Simulation summary

Crystal & Space group & Case & Functional & Remark & Net magnetic moment [μB/atom] & lab value \\
\hline
Ni & - & (0 0 1) face, film 19.3 angstroms in thickness & GGA-PBE & - & 0.63 & - \\
orthorhombic CoNiCu2 & Pmm2, #25 & - & r²SCAN & - & 0.56 & - \\
tetragonal SrBaRhO4 & I4mm, #107 & - & GGA-PBE & doubtful & 0.10 & - \\
L12 PtNi3 & - & (1 1 1) face, film 6.3 angstroms in thickness & PW91 & doubtful & 0.71 & - \\
HfMoWTiO8 & Pm & - & GGA-PBE & - & 0.15 & - \\
tetragonal CePd2Ga2 & P4/nmm, #129 & - & GGA-PBEsol & - & 0.12 & - \\
monoclinic CoAl & C2/m, #12 & - & GGA-PBE & - & 0.15 & - \\
orthorhombic TiVO4 & Cmmm, #65 & (0 1 0) face, film 13.1 angstroms in thickness & GGA-PBEsol & - & 0.17 & - \\
trigonal CoAl2 & P-3m1, #164 & (11-20) face, film 6.9 angstroms in thickness & AM05 & - & 0.25 & - \\
L12-ordered Fe3Pt & - & (1 1 1) face, film 6.5 angstroms in thickness & GGA-PBE & - & 2.30 & - \\
hcp Co & P63/mmc, #194 & (0001) face, film 7.9 angstroms in thickness & GGA-PBE & - & 1.67 & - \\
rhombohedral IrNi3 & R-3m, #166 & - & GGA-PBE & - & 0.59 & - \\
rhombohedral MnSnCl6 & R3, #146 & freestanding sheet, 1-layer & rev-vdW-DF2 & - & 0.62 & - \\
orthorhombic MnCoP & Pnma, #62 & - & GGA-PBEsol & - & 0.96 & saturation moment per atom 1 μB (approximate) \\
α-Fe & - & (1 1 0) face, film 9.9 angstroms in thickness & GGA-PBEsol & - & 2.27 & - \\
Co2AgPd & P2/m & - & DFT-LDA & - & 0.92 & - \\